Computed values

* Cs₅Ge₂TeS₆ [P2₁/c, monoclinic]: r2SCAN incompressibility 14 GPa
* Li2CaB6Te2 [Cm]: r²SCAN+rVV10 net magnetization 0.00 μ_B/atom